First-principles data

Compound; Symmetry; Theory; Cell volume per atom [A^3/atom]
Nb4Pt; Fmmm; HSE06; 17